Simulation summary

compound	space group	theory	result
RbInCrBr6	P312	r2SCAN+U+rVV10	NN Cr–Br separation 2.52 Å; NN In–Br separation 2.87 Å; NN Rb–Br separation 3.36 Å
MgPdCm2O6	P21/c	r²SCAN	NN Pd–O separation 2.00 Å; NN Mg–O separation 2.05 Å; d$_{NN}$(Cm–O) 2.32 Å